Simulation summary

At the r²SCAN+SOC level, a neutral gallium vacancy in GaZrSc2N (P4/mmm) (40-atom cell, from the pure elements) (remark: doubtful: it includes the strain energy of another functional's geometry) shows a formation enthalpy of 3.95 eV.
According to optPBE-vdW, a neutral zinc vacancy in Zn4Ag8Ca (C2/m) (26-atom cell, from the pure elements) (remark: doubtful: it includes the strain energy of another functional's geometry) has a formation enthalpy of 0.54 eV.
At the WC level, a neutral indium vacancy in a sheet of InSb2Te4 (28-atom cell, from the pure elements) (remark: doubtful: it includes the strain energy of another functional's geometry) shows a formation enthalpy of 0.45 eV.
At the r²SCAN+SOC level, a neutral tantalum vacancy (site 2 of 3) in Mo4Ta3Ti (P4/mmm) (32-atom cell, from the pure elements) (remark: doubtful: it includes the strain energy of another functional's geometry) shows a formation enthalpy of 4.45 eV.
At the MS-PBEl level, a neutral scandium vacancy (site 3 of 3) in ordered ScSe0.8S0.2 (Immm) (30-atom cell, from the pure elements) (remark: doubtful: it includes the strain energy of another functional's geometry) shows a formation enthalpy of 0.19 eV.
At the PBEsol level, a neutral Ru vacancy (next to 1 Al and 7 Ti) in Ti5Ru6Al (Immm) (24-atom cell, from the pure elements) shows a formation enthalpy of 3.05 eV.
According to MACE-MPA-0 (machine-learned potential), neutral copper at an interstitial site in Zn2MgSe3 (I-4m2) (30-atom cell, from the pure elements) has a formation enthalpy of 1.47 eV.
According to PET-OMAD-S (machine-learned potential), a neutral hafnium antisite on the copper site in AlCu4Hf (F-43m) (48-atom cell, from the pure elements) has a formation enthalpy of 1.39 eV.
At the HSE06 level, a neutral arsenic antisite on the phosphorus site (site 1 of 3) in Al6P3As2Sb (Cm) (36-atom cell, from the pure elements) (remark: doubtful: it includes the strain energy of another functional's geometry) shows a formation enthalpy of 0.14 eV.
At the HSE06 level, a neutral fluorine vacancy in CuAgK2F6 (I4/mmm) (30-atom cell, from the pure elements) (remark: doubtful: it includes the strain energy of another functional's geometry) shows a formation enthalpy of 1.48 eV.
According to LDA, a neutral silver vacancy in ordered Mg2.5Zn0.5Ag (Pbam) (32-atom cell, from the pure elements) (remark: doubtful: it includes the strain energy of another functional's geometry) has a formation enthalpy of 0.84 eV.
According to PET-MAD-S 1.6 (machine-learned potential), a neutral molybdenum antisite on the niobium site in AlPtMo3Nb3 (R3) (32-atom cell, from the pure elements) has a formation enthalpy of 0.22 eV.